DFT results

r2SCAN0 run on In3Al2P2Sb3 in Imm2 finished: computed electronic band gap = 1.7 eV
PBE0 run on Ta2O5 in Pbam, -2% biaxial strain in the (001) plane finished: computed electronic band gap = 5.2 eV; vs measured: unstrained Ta2O5 (phase not stated): band gap = 3.9 eV
HSE06 hybrid DFT run on wurtzite GaAs in P63mc finished: computed electronic band gap = 1.3 eV; vs measured: GaAs (sphalerite, F-43m): band gap = 1.43 eV (at Γ)
r2SCAN meta-GGA run on InAlO3 in P63/mmc finished: computed electronic band gap = 3.0 eV
HSE06@PBE run on 1T-SnSe2 finished: computed electronic band gap = 0.9 eV; vs measured: band gap = 1.0 eV (n-type)
LAK run on NiSb in P63/mmc, started as wurtzite finished: computed electronic band gap = 0.0 eV
DFT-LDA run on Ba2ZrS4 in I4/mmm, +1% biaxial strain in the (001) plane, other dimensions held finished: computed electronic band gap = 0.3 eV
DFT (PBEsol) run on Li4OI2, isolated sheet, +0.75% biaxial strain in its plane finished: computed electronic band gap = 4.4 eV
r2SCAN meta-GGA run on hexagonal WN in P-6m2, -2.25% biaxial strain in the (0001) plane finished: computed electronic band gap = 0.0 eV
DFT-LDA run on LaAgO2 in R-3m, at 2.5 GPa finished: computed electronic band gap = 2.9 eV
HSE06@PBE run on In2Ga2Se3Te in P3m1 finished: computed electronic band gap = 0.8 eV
HSE06 hybrid DFT run on HgZn4S3Se2 in R3m finished: computed electronic band gap = 1.2 eV
rVV10 run on MoCrSe6 in Pm, at 1.5 GPa finished: computed electronic band gap = 0.0 eV
HSE03 run on PbFe2HfO6 in R3 finished: computed electronic band gap = 2.5 eV
RPBE run on α-Pt2Si, +2.4% biaxial strain in the (110) plane, other dimensions held finished: computed electronic band gap = 0.0 eV
DFT (PBEsol) run on Cs2PNO6 in Pm finished: computed electronic band gap = 3.0 eV